Calculated properties

A (001)-oriented surface of tin selenohypodiphosphate (Sn₂P₂Se₆) (space group P2₁/c) (terminated by Se over Sn) was studied in r²SCAN+rVV10, where its average surface stress (f_xx + f_yy)/2 (positive in tension) equals 0.3 N/m.

Antisite sulfur on the silicon sublattice in ordered Ge₀.₅Si₀.₅S₂ (space group I4̄) was studied in r²SCAN with HSE06 band edges, where its no-phonon line energy for electron trapping by the defect in charge state +1 equals 2.34 eV, its Franck-Condon shift d_FC for capture of an electron by a center of charge +1 equals 0.55 eV, its mean phonon energy E_ph for capture of an electron by the +1 charge state equals 35 meV, its Huang–Rhys factor (lower bound) for electron capture in the +1 charge state equals 15.5, its classical energy barrier to non-radiative electron capture by the defect in charge state +1 equals 1.46 eV and its peak emission energy E_em for electron capture at charge +1 (if radiative) equals 1.79 eV.

Within r²SCAN, the (111) surface of Be2C (space group Fm-3m) (ending in Be over C) is found to have an average surface stress (f_xx + f_yy)/2 (positive in tension) of 3.2 N/m.

An yttrium-for-strontium substitution in Sr₃O(CO₄) (space group I4/mcm) (Wyckoff site 8h, x = 0.18, y = 0.68, z = 0, growth conditions giving the lowest defect formation energy) was studied in r²SCAN with HSE06 band edges, where its ΔE_f(q = +1) with the Fermi energy at the VBM equals -1.80 eV, its ΔE_f(q = 0) with the Fermi energy at the VBM equals 3.58 eV and its ΔE_f(q = -1) with the Fermi energy at the VBM equals 9.79 eV.

The (10-11) surface of NiMn(SeO4)2 (space group P-3m1) (ending in half a plane of Ni over 2 O, from the bulk band edges) was studied in r²SCAN+U, where its electron affinity (EA) equals 5.59 eV.

A nitrogen-for-sulfur substitution in Ge₂SiS₄ (space group P2₁/c) (Wyckoff position 4e at (0.19, 0.62, 0.71)) was studied in r²SCAN+rVV10 with HSE06 band edges, where its (0/−) charge transition level above the VBM equals 0.90 eV and its (0/−) charge transition level below the CBM equals 2.14 eV.

Within r²SCAN, ScZrIn (0001) (space group P6₃/mmc) (terminated by ScIn over Zr) is found to have a workfunction of 3.76 eV.

Within r²SCAN, Ca₂Ir₃O₈ (101̄1) (space group R3̄m) (terminated by Ca over 2 O) is found to have a workfunction of 3.61 eV.

Na₂Mg₂NiH₆ (100) (space group Pnma) (terminated by 2 H over Na) was studied in r²SCAN, where its displacement of surface hydrogen atoms away from the middle of the slab equals -0.04 Å.

Ni2In-type Zr₂Al (0001) (terminated by a half-occupied layer of Zr over ZrAl) was studied in r²SCAN, where its average surface stress (f_xx + f_yy)/2 (positive in tension) equals 1.2 N/m.

Within r²SCAN, Sr₃Sn₂O₇ (111) (space group Cmcm) (terminated by O over Sr, from the bulk band edges) is found to have an electron affinity (EA) of 2.04 eV.

LiSr₄Si₄N₈F (100) (space group P4nc) (terminated by SrSi over N) was studied in r²SCAN, where its energy separation of unfilled surface states below the conduction-band bottom equals 1.73 eV and its average surface stress (f_xx + f_yy)/2 (positive in tension) equals 0.2 N/m.